Compound; Symmetry; Case; Method; Remark; Result
AuBa2; No. 12; -; PET-MAD-S 1.6 (machine-learned potential); -; highest Γ-point phonon frequency of the simulation cell 102.4 cm-1
SnBaSb2O8; No. 164; -; r²SCAN+D3(BJ)-ATM; -; calculated band gap 2.12 eV
ordered InSe0.5S2.5; No. 1; -; HSE06+D3(BJ); -; bulk modulus B 23 GPa
L21 FeCo2Si; -; ε_biax = +1.5% in the (001) plane; DFT-HSE06; without LO-TO splitting; ω_max(Γ) 318 cm-1
Sr2AlO4; I4/mmm; -; DFT-r2SCAN; doubtful; electrical resistivity at 300 K 99.0 uOhm cm
CuRuHf2; No. 225; ε = +1.6% along [110], all other strain components zero; DFT-r2SCAN; -; "avg. NN distance rNN 2.798 Å; d_min(Hf–first shell) 2.797 Å; longest Hf bond length in the first coordination shell 2.831 Å"
Ca3SnSe4; P4/mmm; -1.6% biaxial strain in the (001) plane; DFT-HSE06; -; "calculated lowest direct bandgap 0.582 eV; energy difference ΔE with respect to the unstrained lattice 5.900 meV/atom; average in-plane stress (tensile positive) -2.317 GPa"
BiFeTiNaO6; No. 146; -; AM05; -; magnetization M 0.20 Bohr magnetons per atom